InGaZnO4 (P2/m), Al on Zn's site next to a vacancy of Zn, Ga and Zn ordered in rows, charge 0, spin 1/2, about C1 symmetry, nucleus: Zn with 4 O at 1.97 to 2.00 Å, 2.0 Å from the atom with the most spin / HSE06 hybrid DFT (remark: this charge is never the stable one; the isotropic part lacks core polarization) / isotropic hyperfine coupling constant of ⁶⁷Zn: -15.3 MHz / b(⁶⁷Zn) (hyperfine convention A∥ = a + 2b): -1.06 MHz
OZn, native O interstitial (O(i)), charge +1, spin 1/2, about C1 symmetry, nucleus: Zn with 4 O at 1.92 to 2.10 Å, 2.1 Å from the atom with the most spin / PBEsol on HSE06 geometries (remark: the isotropic part lacks core polarization) / isotropic hyperfine coupling constant of ⁶⁷Zn: -7.54 MHz / b(⁶⁷Zn) (hyperfine convention A∥ = a + 2b): 3.29 MHz
Si, pair made of F at an interstitial site and Zn on a lattice site (F(i)–Zn(Si)), charge 0, spin 1/2, about Cs symmetry, nucleus: Zn with 1 F at 2.07 Å and 3 Si at 2.32 to 2.51 Å, part of the defect, 2.51 Å from the atom with the most spin / DD-PBE0 on HSE06 geometries (remark: the isotropic part lacks core polarization) / isotropic hyperfine coupling constant of ⁶⁷Zn: -20.8 MHz / b(⁶⁷Zn) (hyperfine convention A∥ = a + 2b): 10.5 MHz